Formula  Case  Functional  Distance between the Cu-Cu neighbours that the load stretches most (at the highest stress) [Å]  Radius of the largest void, to the nearest nucleus (at the highest stress) [Å]  Largest lateral slip between neighbouring atoms (at the highest stress) [Å]
substitutionally Pb-doped Σ5 (210)[001] symmetric tilt GB in fcc Cu  one Pb atom per 0.14 nm² of boundary, pulled along its normal at 0 K with the lateral lattice held, 30-site bicrystal 3.6 Å across at its narrowest with boundaries 12 Å apart, strain counted from the clean bicrystal's length  r2SCAN  4.04  2.4  0.2